First-principles data

According to LC-ωPBE-D3(BJ)/SMD//B3LYP-D4, the aqueous-phase hydrolysis of the Sn-O linkage by water in the Sn(OH)$_{3}$-OSn(OH)$_{3}$ cluster representing SnO$_{2}$ (3 further explicit waters, in pure water, hydrolysis) (remark: this method missed its lab check; the metal has fewer neighbors than in many solids, so may react far more easily than its film; the metal may hold too few waters; ωB97M-V's barriers on metals are below measured ones; forms with a further bridge, which can be much lower, were left out) has a Gibbs energy barrier at 25 °C (largest rise from the reactants or any minimum reached first) of 48.0 kJ/mol and a log10 of the Eyring rate per bond in s⁻¹ (25 °C, in pure water) of 4.4.
At the r2SCAN-D4/SMD//B3LYP-D4 level, the wet-etch step in which aqueous F⁻ breaks the Ge-O bond of Ge(OH)$_{3}$-OSiH$_{3}$ (cluster model for SiGe oxide) (2 further explicit waters, etchant at 1 mol/L, associative path) (remark: this method missed its lab check) shows a Gibbs energy barrier at 25 °C (largest rise from the reactants or any minimum reached first) of 47.4 kJ/mol and a log10 of the Eyring rate per bond in s⁻¹ (25 °C, 1 mol/L of etchant) of 4.5.
According to PBE0-D3(BJ)/SMD//B3LYP-D4, aqueous-phase scission of the tungsten–oxygen bond in WO$_{2}$(OH)-OWO$_{2}$OH (a molecular model for WO$_{3}$) by HF (2 further explicit waters, etchant at 1 mol/L, an alternative to the lowest path found, a path on which the metal first binds the new group) (remark: this method missed its lab check; the vibrations don't confirm a saddle; the metal has fewer neighbors than in many solids, so may react far more easily than its film; the metal may hold too few waters; ωB97M-V's barriers on metals are below measured ones; forms with a further bridge, which can be much lower, were left out) has a Gibbs energy barrier at 25 °C (largest rise from the reactants or any minimum reached first) of 50.9 kJ/mol.
According to r2SCAN-D4/SMD//B3LYP-D4, OH⁻-induced splitting of ZrF$_{3}$-OZr(OH)$_{3}$ (ZrO$_{2}$ model cluster) at its Zr–O bond under aqueous conditions (3 further explicit waters, etchant at 1 mol/L, hydrolysis) (remark: this method missed its lab check; the metal has fewer neighbors than in many solids, so may react far more easily than its film; the metal may hold too few waters; ωB97M-V's barriers on metals are below measured ones; forms with a further bridge, which can be much lower, were left out) has a Gibbs energy barrier at 25 °C (largest rise from the reactants or any minimum reached first) of 57.8 kJ/mol and a log10 of the Eyring rate per bond in s⁻¹ (25 °C, 1 mol/L of etchant) of 2.7.
According to PBE0-D3(BJ)/SMD//B3LYP-D4, the aqueous cleavage of the Si-N bond of Si(OH)3-NHSi(NH2)3 (a cluster model of silicon nitride) by H3PO4 (3 further explicit waters, etchant at 1 mol/L, associative path) (remark: this method missed its lab check; ωB97M-V's Si-N barriers are far below those from measured etch rates) has a Gibbs energy barrier at 25 °C (largest rise from the reactants or any minimum reached first) of 60.8 kJ/mol and a log10 of the Eyring rate per bond in s⁻¹ (25 °C, 1 mol/L of etchant) of 2.1.
According to ωB97M-V/SMD//B3LYP-D4, the wet-etch step in which aqueous F⁻ breaks the Si-O bond of the SiO$_{2}$ cluster model SiF$_{3}$-OSiH$_{3}$ (4 further explicit waters, etchant at 1 mol/L, associative path) (remark: this method missed its lab check) has a Gibbs energy barrier at 25 °C (largest rise from the reactants or any minimum reached first) of 33.9 kJ/mol and a log10 of the Eyring rate per bond in s⁻¹ (25 °C, 1 mol/L of etchant) of 6.9.
According to PBE0-D3(BJ)/SMD//B3LYP-D4, the aqueous cleavage of the Ti-N bond of Ti(OOH)(OH)2-NHTi(OH)3 (a cluster model of titanium nitride in peroxide) by HO2⁻ (keeping its O-O bond) (3 further explicit waters, etchant at 1 mol/L, an alternative to the lowest path found, a path on which the metal first binds the new group) (remark: this method missed its lab check; the metal has fewer neighbors than in many solids, so may react far more easily than its film; the metal may hold too few waters; ωB97M-V's barriers on metals are below measured ones; forms with a further bridge, which can be much lower, were left out) has a Gibbs energy barrier at 25 °C (largest rise from the reactants or any minimum reached first) of 59.0 kJ/mol.
At the r2SCAN-D4/SMD//B3LYP-D4 level, In–As bond oxidation in In(OH)$_{2}$(H$_{2}$O)-AsH$_{2}$ (InAs cluster model) by aqueous H$_{2}$O$_{2}$ (1 further explicit water, etchant at 1 mol/L, a second alternative to the lowest path found, multistep oxidation) (remark: this method missed its lab check; the metal has fewer neighbors than in many solids, so may react far more easily than its film; the metal may hold too few waters; ωB97M-V's barriers on metals are below measured ones) shows a Gibbs energy barrier at 25 °C (largest rise from the reactants or any minimum reached first) of 80.0 kJ/mol.
At the PBE0-D3(BJ)/SMD//B3LYP-D4 level, NH$_{2}$OH-induced Si-O bond rupture in the Si(OSiH$_{3}$)$_{2}$F-OSiH$_{3}$ cluster model of SiO$_{2}$ in aqueous media with the reagent's O as the donor atom (3 further explicit waters, etchant at 1 mol/L, associative path) (remark: this method missed its lab check) shows a Gibbs energy barrier at 25 °C (largest rise from the reactants or any minimum reached first) of 78.3 kJ/mol and a log10 of the Eyring rate per bond in s⁻¹ (25 °C, 1 mol/L of etchant) of -0.9.
According to ωB97M-V/SMD//B3LYP-D4, hydrolytic cleavage of the Si-C linkage of SiF$_{3}$-CH$_{2}$F by H$_{3}$O⁺(aq) (cluster model, low-k film as deposited or plasma-treated) (3 further explicit waters, etchant at 1 mol/L, associative path) (remark: this method missed its lab check; probably too high, as the hydronium must stay beside the bond) has a Gibbs energy barrier at 25 °C (largest rise from the reactants or any minimum reached first) of 169.9 kJ/mol, a log10 of the Eyring rate per bond in s⁻¹ (25 °C, 1 mol/L of etchant) of -17.0 and a log10 of the second-order Eyring rate constant per bond in L mol⁻¹ s⁻¹ (25 °C, dilute limit) of -17.0.
At the LC-ωPBE-D3(BJ)/SMD//B3LYP-D4 level, aqueous-phase scission of the aluminum–nitrogen bond in Al(OH)$_{2}$(H$_{2}$O)-NHAl(OH)$_{2}$(H$_{2}$O) (a molecular model for AlN) by HBr (3 further explicit waters, etchant at 1 mol/L, its parts already together, an alternative to the lowest path found, direct path with no adduct) (remark: this method missed its lab check; the metal has fewer neighbors than in many solids, so may react far more easily than its film; the metal may hold too few waters; ωB97M-V's barriers on metals are below measured ones; forms with a further bridge, which can be much lower, were left out) shows a Gibbs energy barrier at 25 °C (largest rise from the reactants or any minimum reached first) of 78.8 kJ/mol.
At the PBE0-D3(BJ)/SMD//B3LYP-D4 level, HF$_{2}$⁻-induced splitting of InF$_{2}$(H$_{2}$O)-NHIn(OH)$_{2}$(H$_{2}$O) (InN model cluster) at its In–N bond under aqueous conditions (3 further explicit waters, etchant at 1 mol/L, an alternative to the lowest path found, a path on which the metal first binds the new group) (remark: this method missed its lab check; the metal has fewer neighbors than in many solids, so may react far more easily than its film; the metal may hold too few waters; ωB97M-V's barriers on metals are below measured ones; forms with a further bridge, which can be much lower, were left out) shows a Gibbs energy barrier at 25 °C (largest rise from the reactants or any minimum reached first) of 72.8 kJ/mol.
At the PBE0-D3(BJ)/SMD//B3LYP-D4 level, the aqueous cleavage of the Si-O bond of Si(C(CH3)3)(OH)2-OSiH3 (a cluster model of a low-k film or a silane's monolayer) by acid hydrolysis with H3O⁺ (3 further explicit waters, etchant at 1 mol/L, associative path) (remark: this method missed its lab check; probably too high, as the hydronium must stay beside the bond) shows a Gibbs energy barrier at 25 °C (largest rise from the reactants or any minimum reached first) of 105.2 kJ/mol and a log10 of the Eyring rate per bond in s⁻¹ (25 °C, 1 mol/L of etchant) of -5.6.
At the ωB97M-V/C-PCM//B3LYP-D4 level, the aqueous-phase hydrolysis of the Si-Ge linkage by water in the SiF$_{3}$-Ge(SiH$_{3}$)$_{3}$ cluster representing SiGe (3 further explicit waters, in pure water, associative path) (remark: this method missed its lab check; ωB97M-V's barriers for Ge and SiGe are far above those from measured etch rates) shows a Gibbs energy barrier at 25 °C (largest rise from the reactants or any minimum reached first) of 77.0 kJ/mol and a log10 of the Eyring rate per bond in s⁻¹ (25 °C, in pure water) of -0.7.
According to ωB97M-V/SMD//B3LYP-D4, Si–Si bond scission by HF$_{2}$⁻ in water for the silicon model cluster SiH(SiH$_{3}$)$_{2}$–SiH$_{3}$ (2 further explicit waters, etchant at 1 mol/L, an alternative to the lowest path found, associative path) (remark: this method missed its lab check) has a Gibbs energy barrier at 25 °C (largest rise from the reactants or any minimum reached first) of 105.4 kJ/mol.
According to LC-ωPBE-D3(BJ)/SMD//B3LYP-D4, the wet-etch step in which aqueous F⁻ breaks the Ti-O bond of the TiO$_{2}$ cluster model Ti(OH)$_{3}$-OTi(OH)$_{3}$ (4 further explicit waters, etchant at 1 mol/L, a path on which the metal first binds the new group) (remark: this method missed its lab check; the metal has fewer neighbors than in many solids, so may react far more easily than its film; the metal may hold too few waters; ωB97M-V's barriers on metals are below measured ones; forms with a further bridge, which can be much lower, were left out) has a Gibbs energy barrier at 25 °C (largest rise from the reactants or any minimum reached first) of 35.5 kJ/mol and a log10 of the Eyring rate per bond in s⁻¹ (25 °C, 1 mol/L of etchant) of 6.6.
According to LC-ωPBE-D3(BJ)/SMD//B3LYP-D4, aqueous W-O scission with H$_{2}$O$_{2}$ as the etching species (no O-O cleavage, WO$_{2}$(OH)-OWO$_{2}$OH cluster for WO$_{3}$) (3 further explicit waters, etchant at 1 mol/L, a path on which the metal first binds the new group) (remark: this method missed its lab check; the metal has fewer neighbors than in many solids, so may react far more easily than its film; the metal may hold too few waters; ωB97M-V's barriers on metals are below measured ones; forms with a further bridge, which can be much lower, were left out) has a Gibbs energy barrier at 25 °C (largest rise from the reactants or any minimum reached first) of 55.3 kJ/mol and a log10 of the Eyring rate per bond in s⁻¹ (25 °C, 1 mol/L of etchant) of 3.1.
According to ωB97M-V/SMD//B3LYP-D4, the aqueous wet-etch step in which water, with help from NH$_{3}$, breaks the Si-O bond of the low-k OSG model Si(CH$_{3}$)$_{2}$(OH)-OSiH$_{3}$ (3 further explicit waters, etchant at 1 mol/L, associative path) (remark: this method missed its lab check) has a Gibbs energy barrier at 25 °C (largest rise from the reactants or any minimum reached first) of 83.8 kJ/mol, a log10 of the Eyring rate per bond in s⁻¹ (25 °C, 1 mol/L of etchant) of -1.9 and a log10 of the second-order Eyring rate constant per bond in L mol⁻¹ s⁻¹ (25 °C, dilute limit) of -1.9.
At the ωB97M-V/SMD//B3LYP-D4 level, aqueous-phase scission of the silicon–nitrogen bond in SiF$_{3}$-NHCH$_{3}$ (a molecular model for SiCN) by HF (3 further explicit waters, etchant at 1 mol/L, associative path) (remark: this method missed its lab check; ωB97M-V's Si-N barriers are far below those from measured etch rates) shows a Gibbs energy barrier at 25 °C (largest rise from the reactants or any minimum reached first) of 77.9 kJ/mol and a log10 of the Eyring rate per bond in s⁻¹ (25 °C, 1 mol/L of etchant) of -0.9.
At the ωB97M-V/C-PCM//B3LYP-D4 level, aqueous-phase scission of the silicon–oxygen bond in Si(OSiH$_{3}$)F$_{2}$-OSiH$_{3}$ (a molecular model for SiO$_{2}$) by H$_{3}$PO$_{4}$ (2 further explicit waters, etchant at 1 mol/L, associative path) (remark: this method missed its lab check) shows a Gibbs energy barrier at 25 °C (largest rise from the reactants or any minimum reached first) of 65.6 kJ/mol and a log10 of the Eyring rate per bond in s⁻¹ (25 °C, 1 mol/L of etchant) of 1.3.
At the ωB97M-V/SMD//B3LYP-D4 level, the aqueous cleavage of the Si-C bond of Si(OH)3-CH2F (a cluster model of a low-k film, as made or after a plasma) by HF (3 further explicit waters, etchant at 1 mol/L, an alternative to the lowest path found, associative path) (remark: this method missed its lab check) shows a Gibbs energy barrier at 25 °C (largest rise from the reactants or any minimum reached first) of 148.6 kJ/mol.
According to LC-ωPBE-D3(BJ)/SMD//B3LYP-D4, the aqueous cleavage of the Si-O bond of Si(OH)3-OSO2OH (a cluster model of SiO2 in sulfuric acid) by H3PO4 with H3O⁺ (3 further explicit waters, etchant at 1 mol/L, its parts already together, associative path) (remark: this method missed its lab check) has a Gibbs energy barrier at 25 °C (largest rise from the reactants or any minimum reached first) of 44.7 kJ/mol and a log10 of the Eyring rate per bond in s⁻¹ (25 °C, 1 mol/L of preassociated etchant) of 5.0.
According to r2SCAN-D4/SMD//B3LYP-D4, the aqueous cleavage of the Al-N bond of AlCl2(H2O)-NHAl(OH)2(H2O) (a cluster model of AlN) by OH⁻ (3 further explicit waters, etchant at 1 mol/L, hydrolysis) (remark: this method missed its lab check; the metal has fewer neighbors than in many solids, so may react far more easily than its film; the metal may hold too few waters; ωB97M-V's barriers on metals are below measured ones; forms with a further bridge, which can be much lower, were left out) has a Gibbs energy barrier at 25 °C (largest rise from the reactants or any minimum reached first) of 37.2 kJ/mol and a log10 of the Eyring rate per bond in s⁻¹ (25 °C, 1 mol/L of etchant) of 6.3.
At the ωB97M-V/C-PCM//B3LYP-D4 level, Si–Ge bond oxidation in SiH$_{2}$(GeH$_{3}$)-GeH$_{3}$ (SiGe cluster model) by aqueous H$_{2}$O$_{2}$ (2 further explicit waters, etchant at 1 mol/L, an alternative to the lowest path found, one-step oxidation) (remark: this method missed its lab check; ωB97M-V's barriers for Ge and SiGe are far above those from measured etch rates) shows a Gibbs energy barrier at 25 °C (largest rise from the reactants or any minimum reached first) of 142.8 kJ/mol.
According to ωB97M-V/SMD//B3LYP-D4, the reaction of H$_{3}$PO$_{4}$ with the titanium silicate model compound Ti(OH)$_{3}$-OSi(OH)$_{3}$ to break the Ti–O bond under aqueous conditions (3 further explicit waters, etchant at 1 mol/L, a path on which the metal first binds the new group) (remark: this method missed its lab check; the metal has fewer neighbors than in many solids, so may react far more easily than its film; the metal may hold too few waters; ωB97M-V's barriers on metals are below measured ones; forms with a further bridge, which can be much lower, were left out) has a Gibbs energy barrier at 25 °C (largest rise from the reactants or any minimum reached first) of 44.9 kJ/mol and a log10 of the Eyring rate per bond in s⁻¹ (25 °C, 1 mol/L of etchant) of 4.9.
At the r2SCAN-D4/SMD//B3LYP-D4 level, cleavage of the Si–O bond of a Si(OH)$_{2}$-O unit in the ring cluster Si(OH)$_{2}$O(SiH$_{2}$O)$_{4}$ (modelling SiO$_{2}$) by H$_{3}$PO$_{4}$ in the presence of H$_{3}$O⁺ in aqueous solution (3 further explicit waters, etchant at 1 mol/L, its parts already together, associative path) (remark: this method missed its lab check) shows a Gibbs energy barrier at 25 °C (largest rise from the reactants or any minimum reached first) of 64.2 kJ/mol and a log10 of the Eyring rate per bond in s⁻¹ (25 °C, 1 mol/L of preassociated etchant) of 1.5.
At the ωB97M-V/SMD//B3LYP-D4 level, the wet-etch step in which aqueous F⁻ breaks the Si-H bond on silicon (modeled as the cluster SiH(SiH$_{3}$)F-H) (3 further explicit waters, etchant at 1 mol/L, associative path) (remark: this method missed its lab check) shows a Gibbs energy barrier at 25 °C (largest rise from the reactants or any minimum reached first) of 92.0 kJ/mol, a log10 of the Eyring rate per bond in s⁻¹ (25 °C, 1 mol/L of etchant) of -3.3 and a log10 of the second-order Eyring rate constant per bond in L mol⁻¹ s⁻¹ (25 °C, dilute limit) of -3.1.
At the PBE0-D3(BJ)/SMD//B3LYP-D4 level, aqueous-phase Hf–O bond scission in the cluster model Hf(OH)$_{3}$–OY(OH)$_{2}$(H$_{2}$O) of doped or mixed HfO$_{2}$, etchant H$_{2}$O$_{2}$ with its O–O bond unbroken (3 further explicit waters, etchant at 1 mol/L, a path on which the metal first binds the new group) (remark: this method missed its lab check; the metal has fewer neighbors than in many solids, so may react far more easily than its film; the metal may hold too few waters; ωB97M-V's barriers on metals are below measured ones; forms with a further bridge, which can be much lower, were left out) shows a Gibbs energy barrier at 25 °C (largest rise from the reactants or any minimum reached first) of 60.7 kJ/mol and a log10 of the Eyring rate per bond in s⁻¹ (25 °C, 1 mol/L of etchant) of 2.2.
According to ωB97M-V/C-PCM//B3LYP-D4, the SiH$_{3}$-SiH$_{3}$/HF$_{2}$⁻ etch reaction (silicon cluster model, Si-Si bond breaking, aqueous) (4 further explicit waters, etchant at 1 mol/L, an alternative to the lowest path found, associative path) (remark: this method missed its lab check) has a Gibbs energy barrier at 25 °C (largest rise from the reactants or any minimum reached first) of 96.1 kJ/mol.
At the PBE0-D3(BJ)/SMD//B3LYP-D4 level, the aqueous-phase reaction of H$_{3}$PO$_{4}$, aided by H$_{3}$O⁺, with the silicon nitride model compound Si(NHSiH$_{3}$)$_{2}$(OH)-NHSiH$_{3}$ to break the Si–N bond (3 further explicit waters, etchant at 1 mol/L, its parts already together, an alternative to the lowest path found, associative path) (remark: this method missed its lab check; ωB97M-V's Si-N barriers are far below those from measured etch rates) shows a Gibbs energy barrier at 25 °C (largest rise from the reactants or any minimum reached first) of 49.1 kJ/mol.
At the r2SCAN-D4/SMD//B3LYP-D4 level, NH$_{2}$O⁻-induced splitting of SiH$_{2}$(OH)-GeH$_{3}$ (SiGe model cluster) at its Si–Ge bond under aqueous conditions (3 further explicit waters, etchant at 1 mol/L, associative path) (remark: this method missed its lab check; ωB97M-V's barriers for Ge and SiGe are far above those from measured etch rates) shows a Gibbs energy barrier at 25 °C (largest rise from the reactants or any minimum reached first) of 30.9 kJ/mol and a log10 of the Eyring rate per bond in s⁻¹ (25 °C, 1 mol/L of etchant) of 7.4.
According to ωB97M-V/SMD//B3LYP-D4, NH$_{2}$O⁻-induced splitting of Si(OSiH$_{3}$)$_{2}$(OH)-OSiH$_{3}$ (SiO$_{2}$ model cluster) at its Si–O bond under aqueous conditions (3 further explicit waters, etchant at 1 mol/L, an alternative to the lowest path found, associative path) (remark: this method missed its lab check) has a Gibbs energy barrier at 25 °C (largest rise from the reactants or any minimum reached first) of 89.6 kJ/mol.